Simulation summary

Hg2SnCl4 in I4/m by r²SCAN+rVV10 -> ρ 5.52 g/cc, E_coh 2.21 eV atom⁻¹